Calculated properties

HSE06-D3(BJ)//r²SCAN+rVV10 with a CCSD(T) cluster correction run on α-cristobalite SiO2 cut along the (101) plane and hydroxylated to 4.9 Q³ Si–OH groups per nm², etch step (*O)3Sn(OH) + HCl(g) → (*O)3SnCl + H2O(g) (HCl replacing OH; Sn in place of the reacting Si atom), periodic slab with a lateral area of 1.63 nm² (remark: r2SCAN+rVV10 missed its lab check on barriers; a higher saddle may lie on the way; the saddle covers only a later part of the step; the saddle covers only part of the step) finished: reverse barrier from the adsorbed products = 0.25 eV